First-principles data

According to r2SCAN-L, USTe [P4/nmm] has a total magnetic moment per atom of 0.67 Bohr magnetons per atom. In the lab, USTe (PbCl2 type, Pnma) shows a saturation moment per atom of 0.23 μB. According to r2SCAN+rVV10, a nanosheet of Mn$_{2}$SSe$_{2}$ (bilayer, 180° twist, Se on top of Se) has a total magnetic moment per atom of 1.60 Bohr magnetons per atom. According to optB86b-vdW, HfFeIr2Co2AlGa [P-4m2] (1 + 1 superlattice) has a total magnetic moment per atom of 0.71 Bohr magnetons per atom. At the GGA-PBEsol level, TiLaGe [P4/nmm] (remark: doubtful) shows a total magnetic moment per atom of 0.04 Bohr magnetons per atom. At the DFT-LDA level, WReTe$_{4}$ [P$\bar{6}$m2] (superlattice with 1/1 periodicity) shows a total magnetic moment per atom of 0.00 Bohr magnetons per atom. At the WC level, NiCoLa$_{2}$ [P$\bar{6}$m2] (superlattice with 4/4 periodicity) (remark: doubtful) shows a total magnetic moment per atom of 0.09 Bohr magnetons per atom. According to r2SCAN+SOC, MnNdGe [P4/nmm] (remark: not the ground state) has a total magnetic moment per atom of 2.44 Bohr magnetons per atom. According to r2SCAN meta-GGA, IrErGe$_{3}$ [I4mm] has a total magnetic moment per atom of 0.51 Bohr magnetons per atom. According to GGA-PBEsol, Pt$_{2}$Fe$_{4}$NbTa [P4/mmm] (superlattice with 2/2 periodicity) has a total magnetic moment per atom of 0.69 Bohr magnetons per atom. According to optPBE-vdW, Au$_{2}$Ti [I4/mmm] has a total magnetic moment per atom of 0.13 Bohr magnetons per atom. At the r2SCAN meta-GGA level, NiPtCo$_{2}$Fe$_{2}$ [P6/mmm] (superlattice with 2/2 periodicity) shows a total magnetic moment per atom of 1.77 Bohr magnetons per atom. At the HSE03 level, MnPtSe2S2 [Cm] (1 + 1 superlattice) shows a total magnetic moment per atom of 0.50 Bohr magnetons per atom. According to r2SCAN meta-GGA, CoFeC [P2$_{1}$2$_{1}$2] (superlattice with 2/2 periodicity) has a total magnetic moment per atom of 0.71 Bohr magnetons per atom. According to HSE06 hybrid DFT, Cu$_{3}$Co [I4/mmm] has a total magnetic moment per atom of 0.49 Bohr magnetons per atom. At the GGA-PBEsol level, MnAsTe$_{2}$ [R$\bar{3}$m] (superlattice with 4/4 periodicity) shows a total magnetic moment per atom of 1.04 Bohr magnetons per atom. According to optB86b-vdW, Ba2Mg4CoPt [C2/m] (2 + 2 superlattice) has a total magnetic moment per atom of 0.02 Bohr magnetons per atom.